Relaxed structures from a DFT study of the etch step (*Ge)(*GeH)2GeH + NF2(g) → (*Ge)(*GeH)2Ge• + NHF2(g) (NF2• taking H) on Ge(110), with one H on each top Ge atom

They can include metastable forms, forms that only their symmetry keeps from distorting, and reference structures, such as a clean host or a free molecule. Many lattices were held, and may come from another functional. Learned potentials proposed many of the starting structures, and made any amorphous part.

A slab (2 F, 60 Ge, 24 H and 1 N atoms, net moment 1 μB), relaxed in r2SCAN+rVV10 with the first 24 atoms held:
87
Lattice="11.9997 0 0 0 11.3135 0 0 0 27.5" pbc="T T F"
H 2 0.518 6
H 6 0.518 6
H 10 0.518 6
H 0 3.724 6
H 4 3.724 6
H 8 3.724 6
H 2 6.175 6
H 6 6.175 6
H 10 6.175 6
H 0 9.381 6
H 4 9.381 6
H 8 9.381 6
Ge 2 1.414 7.253
Ge 6 1.414 7.253
Ge 10 1.414 7.253
Ge 0 2.828 7.253
Ge 4 2.828 7.253
Ge 8 2.828 7.253
Ge 2 7.071 7.253
Ge 6 7.071 7.253
Ge 10 7.071 7.253
Ge 0 8.485 7.253
Ge 4 8.485 7.253
Ge 8 8.485 7.253
Ge 2 0 9.238
Ge 6 -0.001 9.237
Ge 10 0 9.237
Ge 0.002 4.244 9.236
Ge 4.002 4.244 9.235
Ge 8.002 4.245 9.235
Ge 2.002 5.657 9.238
Ge 6.002 5.657 9.238
Ge 10.001 5.657 9.238
Ge 0 9.901 9.235
Ge 4 9.901 9.236
Ge 8 9.901 9.236
Ge 2 1.409 11.235
Ge 6.001 1.409 11.233
Ge 10.001 1.409 11.234
Ge 0 2.828 11.23
Ge 4.001 2.828 11.229
Ge 8.001 2.827 11.228
Ge 2.001 7.067 11.236
Ge 6.001 7.067 11.235
Ge 10 7.067 11.236
Ge 0.001 8.485 11.23
Ge 4.001 8.486 11.232
Ge 8 8.486 11.231
Ge 6.002 0.001 13.234
Ge 0 4.235 13.232
Ge 4.001 4.237 13.229
Ge 8.001 4.234 13.228
Ge 2.001 5.652 13.233
Ge 6.002 5.652 13.232
Ge 10 5.651 13.232
Ge 0 9.89 13.233
Ge 4.003 9.895 13.233
Ge 8.001 9.895 13.233
Ge 2 11.307 13.232
Ge 10.001 11.31 13.233
Ge 2.002 1.422 15.21
Ge 6.002 1.434 15.209
Ge 10.001 1.421 15.215
Ge 0.001 2.807 15.211
Ge 4 2.813 15.209
Ge 8.006 2.814 15.212
Ge 2.003 7.076 15.214
Ge 6.003 7.073 15.215
Ge 10 7.075 15.214
Ge 0.001 8.461 15.212
Ge 4.004 8.461 15.209
Ge 8.001 8.464 15.21
H 2.006 0.52 16.471
H 5.997 0.524 16.455
H 9.999 0.516 16.473
H 0.005 3.713 16.468
H 3.995 3.721 16.464
H 8.011 3.73 16.459
H 2.008 6.171 16.471
H 6.002 6.163 16.47
H 9.994 6.17 16.471
H 0.001 9.367 16.469
H 4.001 9.365 16.469
H 8.001 9.368 16.469
F 6.037 3.143 18.534
F 7.62 1.75 18.818
N 6.293 1.916 19.056

A slab (2 F, 60 Ge, 24 H and 1 N atoms, net moment 1 μB), relaxed in r2SCAN+rVV10 with the first 24 atoms held:
87
Lattice="11.9997 0 0 0 11.3135 0 0 0 27.5" pbc="T T F"
H 2 0.518 6
H 6 0.518 6
H 10 0.518 6
H 0 3.724 6
H 4 3.724 6
H 8 3.724 6
H 2 6.175 6
H 6 6.175 6
H 10 6.175 6
H 0 9.381 6
H 4 9.381 6
H 8 9.381 6
Ge 2 1.414 7.253
Ge 6 1.414 7.253
Ge 10 1.414 7.253
Ge 0 2.828 7.253
Ge 4 2.828 7.253
Ge 8 2.828 7.253
Ge 2 7.071 7.253
Ge 6 7.071 7.253
Ge 10 7.071 7.253
Ge 0 8.485 7.253
Ge 4 8.485 7.253
Ge 8 8.485 7.253
Ge 2 0 9.238
Ge 10 0 9.238
Ge 0.002 4.244 9.236
Ge 4.001 4.245 9.236
Ge 8.002 4.245 9.235
Ge 2.001 5.657 9.238
Ge 6.002 5.657 9.238
Ge 10.002 5.657 9.238
Ge 0 9.9 9.237
Ge 3.999 9.9 9.236
Ge 8 9.9 9.236
Ge 6 11.312 9.235
Ge 2 1.411 11.235
Ge 6 1.413 11.228
Ge 10.001 1.41 11.235
Ge 0 2.829 11.232
Ge 4 2.83 11.231
Ge 8.001 2.829 11.229
Ge 2 7.065 11.237
Ge 6.001 7.066 11.236
Ge 10 7.064 11.237
Ge 0 8.484 11.233
Ge 4 8.483 11.231
Ge 8.001 8.484 11.231
Ge 0.001 4.235 13.236
Ge 4.001 4.237 13.235
Ge 7.999 4.232 13.234
Ge 2 5.653 13.238
Ge 6.002 5.653 13.235
Ge 9.999 5.65 13.236
Ge 0 9.894 13.233
Ge 4 9.893 13.231
Ge 8.002 9.894 13.23
Ge 2 11.31 13.233
Ge 6.001 11.308 13.22
Ge 10 11.312 13.234
Ge 2.002 1.42 15.216
Ge 6.001 1.417 15.196
Ge 10.001 1.418 15.22
Ge 0.001 2.807 15.215
Ge 4.004 2.805 15.213
Ge 8 2.804 15.214
Ge 2 7.084 15.216
Ge 6.002 7.082 15.213
Ge 9.999 7.082 15.213
Ge 4.002 8.469 15.212
Ge 8 8.47 15.21
Ge 11.998 8.469 15.214
H 5.989 0.48 16.422
H 2.008 0.516 16.475
H 10.003 0.507 16.472
H 0.005 3.715 16.47
H 4.015 3.707 16.472
H 7.989 3.715 16.466
H 2 6.179 16.474
H 6.002 6.177 16.471
H 9.998 6.179 16.471
H 4.005 9.376 16.468
H 7.999 9.38 16.465
H 11.991 9.375 16.471
F 8.011 1.25 18.509
F 6.24 2.429 18.59
N 6.734 1.223 18.974

A slab (2 F, 60 Ge, 24 H and 1 N atoms, net moment 1 μB), relaxed in r2SCAN+rVV10 with the first 24 atoms held:
87
Lattice="11.9997 0 0 0 11.3135 0 0 0 27.5" pbc="T T F"
H 2 0.518 6
H 6 0.518 6
H 10 0.518 6
H 0 3.724 6
H 4 3.724 6
H 8 3.724 6
H 2 6.175 6
H 6 6.175 6
H 10 6.175 6
H 0 9.381 6
H 4 9.381 6
H 8 9.381 6
Ge 2 1.414 7.253
Ge 6 1.414 7.253
Ge 10 1.414 7.253
Ge 0 2.828 7.253
Ge 4 2.828 7.253
Ge 8 2.828 7.253
Ge 2 7.071 7.253
Ge 6 7.071 7.253
Ge 10 7.071 7.253
Ge 0 8.485 7.253
Ge 4 8.485 7.253
Ge 8 8.485 7.253
Ge 2.002 0.002 9.239
Ge 6.001 0 9.235
Ge 10 0.002 9.239
Ge 0.002 4.245 9.235
Ge 4.001 4.245 9.237
Ge 8.001 4.244 9.238
Ge 2 5.658 9.238
Ge 6.001 5.657 9.24
Ge 10.002 5.657 9.238
Ge 0.001 9.903 9.236
Ge 4.002 9.901 9.235
Ge 8 9.901 9.235
Ge 2.001 1.413 11.236
Ge 6.001 1.417 11.229
Ge 10.001 1.414 11.237
Ge 0.002 2.833 11.232
Ge 4.001 2.831 11.237
Ge 8 2.831 11.239
Ge 2 7.069 11.235
Ge 6 7.065 11.239
Ge 10 7.068 11.234
Ge 0 8.49 11.232
Ge 4 8.485 11.231
Ge 8 8.486 11.23
Ge 2.002 0 13.234
Ge 9.999 0.001 13.233
Ge 0.001 4.24 13.235
Ge 4.003 4.241 13.237
Ge 7.999 4.238 13.241
Ge 1.999 5.661 13.238
Ge 6.002 5.657 13.247
Ge 10.003 5.657 13.235
Ge 0.001 9.898 13.233
Ge 4 9.895 13.23
Ge 8.002 9.895 13.227
Ge 6.001 11.31 13.236
Ge 1.996 1.423 15.216
Ge 5.996 1.41 15.219
Ge 10 1.418 15.219
Ge 4.004 2.798 15.225
Ge 7.993 2.793 15.23
Ge 11.996 2.81 15.212
Ge 2.002 7.089 15.217
Ge 6.005 7.09 15.226
Ge 10.006 7.084 15.214
Ge 0.003 8.476 15.216
Ge 4.003 8.476 15.214
Ge 8.009 8.473 15.208
H 1.99 0.514 16.469
H 10.009 0.508 16.47
H 4.003 3.71 16.476
H 7.994 3.706 16.48
H 11.997 3.716 16.468
H 2.002 6.181 16.472
H 6.005 6.184 16.481
H 10.002 6.179 16.47
H 0.001 9.384 16.471
H 4 9.396 16.462
H 8.024 9.389 16.456
H 6.101 11.071 17.152
N 6.261 10.705 18.118
F 7.484 0.032 18.395
F 5.33 0.179 18.814

A slab (2 F, 60 Ge, 24 H and 1 N atoms, net moment 1 μB), relaxed in r2SCAN+rVV10 with the first 24 atoms held:
87
Lattice="11.9997 0 0 0 11.3135 0 0 0 27.5" pbc="T T F"
H 2 0.518 6
H 6 0.518 6
H 10 0.518 6
H 0 3.724 6
H 4 3.724 6
H 8 3.724 6
H 2 6.175 6
H 6 6.175 6
H 10 6.175 6
H 0 9.381 6
H 4 9.381 6
H 8 9.381 6
Ge 2 1.414 7.253
Ge 6 1.414 7.253
Ge 10 1.414 7.253
Ge 0 2.828 7.253
Ge 4 2.828 7.253
Ge 8 2.828 7.253
Ge 2 7.071 7.253
Ge 6 7.071 7.253
Ge 10 7.071 7.253
Ge 0 8.485 7.253
Ge 4 8.485 7.253
Ge 8 8.485 7.253
Ge 2.001 0.001 9.238
Ge 6 0 9.237
Ge 10 0.001 9.238
Ge 0 4.245 9.236
Ge 3.998 4.243 9.236
Ge 7.998 4.244 9.235
Ge 1.999 5.658 9.238
Ge 5.997 5.656 9.237
Ge 9.999 5.656 9.236
Ge 0 9.902 9.236
Ge 4 9.9 9.236
Ge 8.001 9.902 9.234
Ge 2.001 1.411 11.236
Ge 5.999 1.412 11.234
Ge 10.001 1.414 11.234
Ge 0.002 2.829 11.231
Ge 4 2.831 11.233
Ge 7.999 2.83 11.229
Ge 2 7.069 11.235
Ge 6.001 7.068 11.234
Ge 10.001 7.067 11.232
Ge 0 8.487 11.231
Ge 4 8.486 11.231
Ge 8.001 8.485 11.226
Ge 2 -0.001 13.235
Ge 10.003 0.001 13.232
Ge 0.002 4.238 13.232
Ge 4 4.244 13.233
Ge 7.999 4.24 13.228
Ge 1.999 5.66 13.237
Ge 6 5.66 13.235
Ge 10.002 5.652 13.228
Ge 0.001 9.894 13.235
Ge 3.999 9.895 13.232
Ge 8.004 9.897 13.222
Ge 6.001 11.309 13.228
Ge 2 1.427 15.217
Ge 6.001 1.43 15.197
Ge 10.001 1.425 15.215
Ge -0.001 2.815 15.215
Ge 4 2.813 15.208
Ge 8.001 2.813 15.206
Ge 1.998 7.086 15.219
Ge 6.001 7.09 15.216
Ge 10 7.076 15.207
Ge 3.998 8.473 15.215
Ge 8.006 8.47 15.2
Ge 11.995 8.47 15.218
H 6 0.532 16.449
H 8.029 9.383 16.449
H 2.005 0.522 16.475
H 9.996 0.519 16.472
H -0.001 3.721 16.473
H 4.011 3.713 16.47
H 7.991 3.717 16.464
H 2.002 6.177 16.474
H 6.004 6.184 16.473
H 9.994 6.172 16.466
H 3.994 9.386 16.468
H 11.986 9.374 16.476
N 6.138 9.914 18.458
F 7.257 10.585 18.839
F 5.139 10.626 19.039

A slab (60 Ge and 23 H atoms, net moment 1 μB), relaxed in r2SCAN+rVV10 with the first 24 atoms held:
83
Lattice="11.9997 0 0 0 11.3135 0 0 0 27.5" pbc="T T F"
H 2 0.518 6
H 6 0.518 6
H 10 0.518 6
H 0 3.724 6
H 4 3.724 6
H 8 3.724 6
H 2 6.175 6
H 6 6.175 6
H 10 6.175 6
H 0 9.381 6
H 4 9.381 6
H 8 9.381 6
Ge 2 1.414 7.253
Ge 6 1.414 7.253
Ge 10 1.414 7.253
Ge 0 2.828 7.253
Ge 4 2.828 7.253
Ge 8 2.828 7.253
Ge 2 7.071 7.253
Ge 6 7.071 7.253
Ge 10 7.071 7.253
Ge 0 8.485 7.253
Ge 4 8.485 7.253
Ge 8 8.485 7.253
Ge 2 0.002 9.239
Ge 10 0.003 9.239
Ge 3.996 4.245 9.235
Ge 7.997 4.245 9.236
Ge 11.997 4.245 9.236
Ge 1.996 5.658 9.239
Ge 5.997 5.656 9.239
Ge 9.998 5.657 9.239
Ge 0 9.9 9.237
Ge 3.999 9.901 9.234
Ge 8.001 9.901 9.234
Ge 6 11.31 9.236
Ge 1.998 1.412 11.237
Ge 6 1.419 11.232
Ge 10.003 1.412 11.237
Ge 0.001 2.833 11.232
Ge 3.998 2.831 11.234
Ge 8.002 2.831 11.235
Ge 2.002 7.07 11.236
Ge 5.999 7.07 11.234
Ge 9.996 7.068 11.236
Ge -0.001 8.487 11.236
Ge 4 8.489 11.231
Ge 8 8.489 11.23
Ge 2 0 13.234
Ge 6 0.006 13.249
Ge 9.999 0.001 13.235
Ge 0.001 4.244 13.233
Ge 4.003 4.244 13.233
Ge 7.997 4.244 13.232
Ge 1.998 5.663 13.242
Ge 6 5.662 13.239
Ge 10.004 5.661 13.241
Ge 0 9.897 13.236
Ge 4.002 9.9 13.228
Ge 7.999 9.9 13.228
Ge 1.999 1.427 15.213
Ge 6.003 1.404 15.246
Ge 10.001 1.429 15.213
Ge 0.001 2.816 15.209
Ge 4.01 2.798 15.22
Ge 7.992 2.803 15.221
Ge 2.003 7.089 15.222
Ge 6.003 7.092 15.216
Ge 10.004 7.088 15.22
Ge 0.004 8.476 15.22
Ge 4.003 8.479 15.211
Ge 8.005 8.477 15.21
H 1.986 0.519 16.468
H 10.01 0.523 16.469
H 0.001 3.719 16.467
H 3.996 3.715 16.469
H 8.006 3.721 16.469
H 2.005 6.183 16.479
H 6.002 6.183 16.471
H 10.001 6.181 16.476
H 0.003 9.383 16.476
H 4.008 9.397 16.46
H 8 9.395 16.459
